amorphous In-Ga oxide (In:Ga = 2:1), O atom (bonded to 2 In and 1 Ga; 2.91 Å from the defect) at an O vacancy holding two H (charge +2; as one H on metal and a hydroxyl; the missing O was bonded to 3 In and 1 Ga; nearest metals In at 2.1 Å, Ga at 2.1 Å, In at 2.4 Å, In at 2.6 Å and In at 3.3 Å) by r²SCAN (remark: such values missed their lab check; a learned potential made the glass) → ¹⁷O quadrupolar coupling constant C_Q 5.47 MHz, EFG tensor asymmetry 0.51
a-InGaZnO$_{4}$ at a low density of 5.53 g/cm³, O atom (bonded to 3 In; 3.18 Å from the defect) at an O vacancy (charge 0; the missing O was bonded to 1 In, 1 Ga and 1 Zn; nearest metals Zn at 1.4 Å, Ga at 1.7 Å, In at 1.9 Å, Zn at 2.8 Å and Zn at 3.4 Å) by LAK on r2SCAN geometries (remark: such values missed their lab check; a learned potential made the glass) → ¹⁷O quadrupolar coupling constant C_Q 3.79 MHz
amorphous In-Ga-Zn oxide (In:Ga:Zn = 3:2:1), O atom (bonded to 3 In and 1 Zn at 2.02 to 2.30 Å), defect-free, quenched sample 1 by LAK on r2SCAN geometries (remark: such values missed their lab check; a learned potential made the glass; the sign means little, as η is near 1) → ¹⁷O quadrupolar coupling constant C_Q -2.02 MHz
amorphous phase of In-Ga-Zn-O with 2:2:1 cation stoichiometry, O atom (bonded to 2 In and 1 Ga at 1.89 to 2.09 Å), defect-free, quenched sample 6 by r2SCAN with semicore states (remark: such values missed their lab check; a learned potential made the glass) → ¹⁷O quadrupolar coupling constant C_Q 4.72 MHz
amorphous phase of In-Ga-Zn-O with 2:3:1 cation stoichiometry, O atom (bonded to 1 In, 2 Ga and 1 Zn at 1.85 to 2.30 Å), defect-free, quenched sample 2 by LAK on r2SCAN geometries (remark: such values missed their lab check; a learned potential made the glass) → ¹⁷O quadrupolar coupling constant C_Q -2.35 MHz
amorphous In-Zn-O with In:Zn = 5:1, O atom (bonded to 3 In and 1 Zn; 3.63 Å from the defect) at an O vacancy holding two H (charge +2; as one H on metal and a hydroxyl; the missing O was bonded to 4 In and 1 Zn; nearest metals Zn at 2.0 Å, In at 2.3 Å, In at 2.6 Å, In at 2.7 Å and In at 2.8 Å) by LAK on r2SCAN geometries (remark: such values missed their lab check; a learned potential made the glass) → ¹⁷O quadrupolar coupling constant C_Q -2.52 MHz
amorphous In-Ga-Zn oxide (In:Ga:Zn = 1:2:1), O atom (bonded to 2 In and 1 Zn at 1.93 to 2.12 Å), defect-free, quenched sample 2 by r2SCAN with semicore states (remark: such values missed their lab check; a learned potential made the glass) → ¹⁷O quadrupolar coupling constant C_Q 4.24 MHz
amorphous In-Ga-O with In:Ga = 3:1, O atom (bonded to 4 In at 2.18 to 2.59 Å), defect-free, quenched sample 3 by LAK on r2SCAN geometries (remark: such values missed their lab check; a learned potential made the glass; the sign means little, as η is near 1) → ¹⁷O quadrupolar coupling constant C_Q -1.93 MHz